DFT results

Crystal & Symmetry & Case & Functional & Defect formation energy [eV] \\
\hline
Mn$_4$Co$_8$GaSi$_3$ & R$\bar{3}$m & point defect V$_\text{Co}^{0}$ (site 3 of 4), 48-atom cell, from the pure elements & r²SCAN & 1.41 \\